Computed values

Compound  Space group  Case  Method  Result
ordered W0.5Mo0.5Te2  P21/m  -  rVV10  lattice constant a 6.389 Å; lattice parameter b 3.558 Å; c 14.25 Å
ordered GaTe0.5Se0.5  P63mc  isolated sheet, 2L  revTPSS  me* 0.15 m0
LaAg2  Imma  Cd substituting for Ag, 1 in 16  r2SCAN  energy of substitution -0.14 eV
beryllium tin phosphide BeSnP2  I-42d  -  HSE06@PBE  computed energy gap 1.52 eV